{"formula": "LaZrN2", "sg": "R-3m", "case": "neutral N vacancy, 28-atom cell, from the pure elements", "xc": "r²SCAN", "ΔEf [eV]": 3.7}
{"formula": "Ti4Cu3Al", "sg": "P4mm", "xc": "r2SCAN+SOC", "density of states N(E) averaged over approximately EF ± 0.4 eV [states/eV per atom]": 0.507}
{"formula": "RuPdAs", "sg": "F-43m", "case": "(110) surface, 8.1 Å film", "xc": "LDA", "work function [eV]": 5.0}
{"formula": "Nb2Mo3", "sg": "P4/mmm, #123", "xc": "HSE", "remark": "doubtful: it includes the strain energy of another functional's geometry", "ΔHf [eV atom⁻¹]": -0.1}
{"formula": "ordered GeS0.5Te0.5", "sg": "P21/m, #11", "case": "(110) facet, 6.6 Å slab", "xc": "HSE", "electron affinity χ [eV]": 3.7}
{"formula": "L21 ScPt2In", "case": "(110) facet, 6.9 Å slab", "xc": "r²SCAN", "work function [eV]": 4.3}
{"formula": "Fe3In", "sg": "P63/mmc, #194", "xc": "MS1", "density of states N(E) averaged over approximately EF ± 0.4 eV [states/eV per atom]": 0.583, "spin polarisation near the Fermi level [%]": -28.31, "maximum site-projected spin moment [μ_B]": 2.590}
{"formula": "SnPt2Se6", "case": "Pb_Sn in a sheet, 1-in-4 replacement", "xc": "revTPSS", "electron affinity χ [eV]": 4.6}